amorphous In-Ga-Zn oxide (In:Ga:Zn = 1:1:4), O atom (neighbours Ga at 1.84 Å (which has 4 O), Zn at 1.99 Å (4 O), Zn at 2.02 Å (4 O)), defect-free, quenched sample 1, 1 eV broadening, energy scale calibrated to ZnO's measured peak
functional: r2SCAN with a full core hole
remark: such values missed their lab check; a learned potential made the glass
onset of the O K-edge absorption (where the cross-section reaches 0.25 Mb): 531.85 eV
centroid of the O K-edge absorption (over 528 to 548 eV): 538.75 eV
peak energy of the O K-edge absorption (1st of 4 peaks): 534.0 eV
peak energy of the O K-edge absorption (2nd of 4 peaks): 537.0 eV
peak energy of the O K-edge absorption (3rd of 4 peaks): 539.1 eV
peak energy of the O K-edge absorption (4th of 4 peaks): 542.4 eV

amorphous InGaZnO_x (In/Ga/Zn molar ratio 1/1/2), O atom (neighbours Zn at 1.94 Å (which has 4 O), Zn at 1.97 Å (4 O), In at 2.17 Å (6 O)), melt-quench model no. 1, without defects, 1 eV smearing, energy calibration from the experimental ZnO peak position
functional: r2SCAN with half a core hole
remark: such values missed their lab check; a learned potential made the glass
onset of the O K-edge absorption (where the cross-section reaches 0.25 Mb): 531.19 eV
centroid of the O K-edge absorption (over 528 to 548 eV): 538.29 eV
peak energy of the O K-edge absorption (1st of 4 peaks): 533.8 eV
peak energy of the O K-edge absorption (2nd of 4 peaks): 536.1 eV
peak energy of the O K-edge absorption (3rd of 4 peaks): 537.7 eV
peak energy of the O K-edge absorption (4th of 4 peaks): 544.7 eV

a-InZnO (In:Zn = 1:1), O atom (neighbours Zn at 1.93 Å (which has 4 O), Zn at 1.97 Å (3 O), In at 2.18 Å (5 O), In at 2.34 Å (5 O); 2.77 Å from the defect) at an O vacancy (charge 0; the missing O was bonded to 2 In and 1 Zn; nearest metals Zn at 1.7 Å, In at 1.7 Å, In at 2.1 Å, In at 3.2 Å and In at 3.4 Å), spectrum broadened by 1 eV, photon energies calibrated using the experimental ZnO peak
functional: r2SCAN with a full core hole
remark: such values missed their lab check; a learned potential made the glass
onset of the O K-edge absorption (where the cross-section reaches 0.25 Mb): 531.57 eV
centroid of the O K-edge absorption (over 528 to 548 eV): 538.46 eV
peak energy of the O K-edge absorption (1st of 4 peaks): 533.3 eV
peak energy of the O K-edge absorption (2nd of 4 peaks): 535.4 eV
peak energy of the O K-edge absorption (3rd of 4 peaks): 537.7 eV
peak energy of the O K-edge absorption (4th of 4 peaks): 543.3 eV

a-InZnO (In:Zn = 1:3), O atom (neighbours Zn at 1.95 Å (which has 4 O), Zn at 2.00 Å (4 O), Zn at 2.02 Å (4 O), Zn at 2.12 Å (3 O); 3.7 Å from the defect) at an O vacancy (charge 0; the missing O was bonded to 2 In and 2 Zn; nearest metals In at 1.4 Å, Zn at 2.1 Å, In at 2.7 Å, Zn at 3.2 Å and Zn at 3.3 Å), spectrum broadened by 1 eV, photon energies calibrated using the experimental ZnO peak
functional: r2SCAN with half a core hole
remark: such values missed their lab check; a learned potential made the glass; includes a lasting rearrangement of the glass
onset of the O K-edge absorption (where the cross-section reaches 0.25 Mb): 531.55 eV
centroid of the O K-edge absorption (over 528 to 548 eV): 538.33 eV
peak energy of the O K-edge absorption (1st of 2 peaks): 535.2 eV
peak energy of the O K-edge absorption (2nd of 2 peaks): 536.8 eV

amorphous In-Ga oxide (In:Ga = 1:1), O atom (neighbours In at 2.14 Å (which has 5 O), In at 2.19 Å (6 O), In at 2.23 Å (6 O), In at 2.26 Å (6 O); 2.36 Å from the defect) at an O vacancy (charge +2; the missing O was bonded to 2 In and 1 Ga; nearest metals In at 2.1 Å, Ga at 2.5 Å, In at 2.6 Å, In at 3.2 Å and In at 3.3 Å), 1 eV broadening, energy scale calibrated to ZnO's measured peak
functional: LAK with a full core hole on r2SCAN geometries
remark: such values missed their lab check; a learned potential made the glass; includes a lasting rearrangement of the glass
onset of the O K-edge absorption (where the cross-section reaches 0.25 Mb): 531.40 eV
centroid of the O K-edge absorption (over 528 to 548 eV): 538.17 eV
peak energy of the O K-edge absorption (1st of 4 peaks): 533.6 eV
peak energy of the O K-edge absorption (2nd of 4 peaks): 537.7 eV
peak energy of the O K-edge absorption (3rd of 4 peaks): 539.6 eV
peak energy of the O K-edge absorption (4th of 4 peaks): 541.8 eV

amorphous InGaZnO_x (In/Ga/Zn molar ratio 4/1/1), O atom (neighbours In at 2.04 Å (which has 5 O), In at 2.08 Å (5 O), In at 2.11 Å (5 O)), melt-quench model no. 2, without defects, 1 eV smearing, energy calibration from the experimental ZnO peak position
functional: r2SCAN with half a core hole
remark: such values missed their lab check; a learned potential made the glass
onset of the O K-edge absorption (where the cross-section reaches 0.25 Mb): 531.40 eV
centroid of the O K-edge absorption (over 528 to 548 eV): 538.55 eV
peak energy of the O K-edge absorption (1st of 4 peaks): 533.2 eV
peak energy of the O K-edge absorption (2nd of 4 peaks): 536.9 eV
peak energy of the O K-edge absorption (3rd of 4 peaks): 540.8 eV
peak energy of the O K-edge absorption (4th of 4 peaks): 544.1 eV

amorphous InGaZnO_x (In/Ga/Zn molar ratio 2/1/1), O atom (neighbours Ga at 1.86 Å (which has 4 O), Ga at 1.87 Å (4 O), In at 2.12 Å (6 O)), melt-quench model no. 2, without defects, 1 eV smearing, energy calibration from the experimental ZnO peak position
functional: LAK with a full core hole on r2SCAN geometries
remark: such values missed their lab check; a learned potential made the glass
onset of the O K-edge absorption (where the cross-section reaches 0.25 Mb): 532.46 eV
centroid of the O K-edge absorption (over 528 to 548 eV): 538.59 eV
peak energy of the O K-edge absorption (1st of 3 peaks): 535.1 eV
peak energy of the O K-edge absorption (2nd of 3 peaks): 537.3 eV
peak energy of the O K-edge absorption (3rd of 3 peaks): 544.4 eV

non-crystalline In2O3, O atom (of a hydroxyl; neighbours In at 2.23 Å (which has 6 O), In at 2.28 Å (6 O), In at 2.29 Å (6 O); H at 0.986 Å; 0.99 Å from the defect) at interstitial H (charge +1; as a hydroxyl; nearest metals In at 2.9 Å, In at 2.9 Å, In at 2.9 Å, In at 3.1 Å and In at 3.1 Å), spectrum broadened by 1 eV, photon energies calibrated using the experimental ZnO peak
functional: r2SCAN with a full core hole
remark: such values missed their lab check; a learned potential made the glass
onset of the O K-edge absorption (where the cross-section reaches 0.25 Mb): 533.47 eV
centroid of the O K-edge absorption (over 528 to 548 eV): 539.03 eV
peak energy of the O K-edge absorption (1st of 2 peaks): 535.3 eV
peak energy of the O K-edge absorption (2nd of 2 peaks): 538.2 eV